When Lu2ScTaO7 in Ama2 is calculated with WC (remark: doubtful: it includes the strain energy of another functional's geometry), the formation energy referenced to the C2221 phases of Lu$_3$TaO$_7$ and Sc$_3$TaO$_7$ is -14.41 meV per atom.